Simulation summary

[HSE06 hybrid DFT] ZnGaInO4 (space group P2/m), nitrogen interstitial defect, cation-ordered structure, lowest-energy configuration along the migration path (remark: a rival form or path lies close; not checked against measurements): lowest principal value of the elastic dipole tensor for q = +3, EF = E_VBM (positive = expansive) = 10.9 eV, intermediate principal value of the elastic dipole tensor (positive = expansive) for charge state +3, Fermi level at the VBM = 25.2 eV, largest eigenvalue of the defect force-dipole tensor at charge +3, with the Fermi level at the valence band edge (positive when the defect expands the lattice) = 36.7 eV
[RPBE at r²SCAN's lattice] BN (space group F-43m), interstitial N, charge -1, D2d symmetry, local vibrational mode: the highest of 2, mainly a stretch of N-N: vibrational frequency in the harmonic approximation = 1647 cm⁻¹